First-principles data

- hexagonal ScAl3C3 (P63/mmc, No. 194): LDA (remark: without LO-TO splitting) top optical phonon 798 cm-1
- tetragonal Nb4IrCu3 (P4/mmm, No. 123): RPBE (remark: without LO-TO splitting) top optical phonon 258 cm-1
- trigonal AgCuCl2 (P3m1, No. 156), biaxially strained by -2.4% in the (0001) plane: GFN1-xTB (tight binding) (remark: without LO-TO splitting) top optical phonon 270 cm-1
- orthorhombic HfTaV2Si4 (Pmmm, No. 47): PET-MAD-S 1.6 (machine-learned potential) (remark: without LO-TO splitting) top optical phonon 397 cm-1